rVV10 predicts that Pb2Se3 [R-3m] has a heat of formation of -0.3 eV atom⁻¹.
PBEsol gives Ga₂GeSe [I4̄2d] a heat of formation of -0.3 eV atom⁻¹.
PBEsol predicts that LaRhGa [Amm2] has a heat of formation of -0.7 eV atom⁻¹.
r2SCAN+D4 gives CsRbIn₂O₄ [I4̄] a heat of formation of -1.7 eV atom⁻¹.
N12 gives Ta2Mo3 [I4/mmm] a heat of formation of -0.2 eV atom⁻¹.
r2SCAN predicts that Ga2NP [Pmc21] has a heat of formation of -0.4 eV atom⁻¹.
HSE06 gives Pd₂SiGe₂ [Cm] a heat of formation of -0.3 eV atom⁻¹.
r2SCAN gives CaCo2Ge2 [I4/mmm] a heat of formation of -0.4 eV atom⁻¹.